First-principles data

According to DFT (r2SCAN), Ni₈As₂P (C2/m) ((001)-plane biaxial strain: +1.6%) has a lattice constant a of 12.98 Å, a lattice constant b of 3.814 Å, a lattice constant c of 5.595 Å, a density of 8.536 g/cm³, a mean distance to the nearest neighbour of 2.267 Å and a shortest distance from P to its first shell of neighbours of 2.213 Å. At the DFT-PBEsol level, MnFeNi₂ (Pmmm) (remark: not the ground state) shows a lattice constant a of 2.448 Å, a lattice constant b of 3.556 Å, a lattice constant c of 4.912 Å, a density of 8.860 g/cm³, a mean distance to the nearest neighbour of 2.447 Å and a shortest distance from Ni to its first shell of neighbours of 2.445 Å.